Computed values

According to SevenNet-l3i5+D3(BJ) (machine-learned potential), W₄SSe₇ (Cm) has an enthalpy of formation of -0.63 eV atom⁻¹.
At the DFT (PBE) level, ScInN₂ (C2/m) shows an enthalpy of formation of -0.75 eV atom⁻¹.
At the optB88-vdW level, Hf₂ZrS₃ (R32) (remark: doubtful: it includes the strain energy of another functional's geometry) shows an enthalpy of formation of -1.81 eV atom⁻¹.
At the rev-vdW-DF2 level, a two-dimensional (2D) nanosheet of GeTiO₃ (R-3) (1 ML) shows an enthalpy of formation of -2.44 eV atom⁻¹.